DFT results

| Crystal | Symmetry | Theory | Result |
|---|---|---|---|
| Na2AgPSe4 | I-4 | r²SCAN+SOC | magnitude of the valence-band spin splitting 9 meV; valence-band spin-splitting strength αv 0.25 eV Å; CB spin splitting 3 meV; CB spin-splitting coefficient α 0.08 eV Å |
| C14H10CdN6S2 | P-1 | r²SCAN+SOC | magnitude of the valence-band spin splitting 0.00 meV; valence-band spin-splitting strength αv 0.00 eV Å; CB spin splitting 0.00 meV; CB spin-splitting coefficient α 0.00 eV Å |
| FrBiS2 | R-3m | r²SCAN+SOC | magnitude of the valence-band spin splitting 0.00 meV; valence-band spin-splitting strength αv 0.00 eV Å; CB spin splitting 0.00 meV; CB spin-splitting coefficient α 0.00 eV Å |
| Y2TiMoO8 | I-4 | r²SCAN+SOC | magnitude of the valence-band spin splitting 0.00 meV; CB spin splitting 0.00 meV |
| Ca2CeHfN4 | P2/m | r²SCAN+SOC | magnitude of the valence-band spin splitting 0.00 meV; valence-band spin-splitting strength αv 0.00 eV Å; CB spin splitting 0.00 meV; CB spin-splitting coefficient α 0.00 eV Å |
| Ca(AsF6)2 | P-4m2 | r²SCAN+SOC | magnitude of the valence-band spin splitting 0.00 meV; CB spin splitting 0.00 meV |
| Ag3VO4 | Pmn21 | r²SCAN+SOC | magnitude of the valence-band spin splitting 0.00 meV; CB spin splitting 0.00 meV |
| Zn(IO3)2·2H2O | P-1 | r²SCAN+SOC | magnitude of the valence-band spin splitting 0.00 meV; valence-band spin-splitting strength αv 0.00 eV Å; CB spin splitting 0.00 meV; CB spin-splitting coefficient α 0.00 eV Å |